Calculated properties

We ran HSE06 on the trigonal TiNbMo (11-20) surface (space group P3m1, trigonal) (d_slab = 6.7 Å) and found that its WF is 4.6 eV.
When the (001) surface of YVGe (space group P4/nmm) (7.6 Å film) is calculated with r2SCAN+D3(BJ), the WF is 2.5 eV.
We ran HSE06 on the monoclinic Rb4Hg2O (110) surface (space group C2/m, monoclinic) (d_slab = 12.4 Å) and found that its WF is 1.9 eV.
We ran r2SCAN+SOC on the trigonal MgRh3In2 (10-10) surface (space group P-3m1, trigonal) (d_slab = 7.7 Å) and found that its WF is 4.4 eV.
When the tetragonal Mg2Pd (100) surface (space group I4/mcm, tetragonal) (d_slab = 12.6 Å) is calculated with r2SCAN, the WF is 3.4 eV.
We ran PBEsol on the (110) surface of Pd5CuIn4 (space group P4/mmm) (9.1 Å film) and found that its WF is 4.6 eV.
We ran LDA on the tetragonal TiGa (001) surface (space group I4_1/amd, tetragonal) (d_slab = 19.2 Å) and found that its WF is 3.9 eV.
When a slab model of the (110) surface of LaPt (roughly 13 Å in thickness, outermost La sites occupied by Gd) is calculated with PBEsol, the WF is 3.6 eV.
When the rhombohedral ScZrN2 (11-20) surface (space group R-3m, rhombohedral) (d_slab = 9.6 Å) is calculated with HSE12s, the WF is 2.3 eV.
When the tetragonal Au5Ag2Cu (100) surface (space group I4/mmm, tetragonal) (d_slab = 4.0 Å) is calculated with HSE06, the WF is 4.9 eV.
We ran rev-vdW-DF2 on a sheet of SnTe2 (space group R-3m) (2 layers) and found that its WF is 5.2 eV.
When the orthorhombic ScAg2Zn (110) surface (space group Cmcm, orthorhombic) (d_slab = 10.2 Å) is calculated with PBEsol, the WF is 3.7 eV.